First-principles data

[r2SCAN on r2SCAN+rVV10 geometries] bare Cu(111), surface Cu atom (bonded to 9 Cu, and to O of the adsorbate; 0.1 Å above the adsorbate-free surface's top heavy atom; one of 2 alike) beside intact adsorbed NO2, coverage 1.14 per nm²: ground-state q_Bader(Cu) = 0.19 e, final-state Bader charge of Cu, including the core-hole charge = 0.68 e
[r²SCAN] excess Cu atom in non-crystalline As2Se3, charge -1, mean over cells' lowest sites (remark: a learned potential made the glass; the guest binds to a flaw of the glass in some cells): Bader charge of Cu = 0.40 e, total magnetic moment = 0 μ_B